a free-standing (110) film of 4 cation layers cut from rutile (P42/mnm) SnO2, 2×1 cell, with 2 × (O added as a peroxide) on each face per 43 Å² cell; r²SCAN+rVV10 (remark: not checked against measurements; rough); triplet energy relative to the singlet: 1.7 eV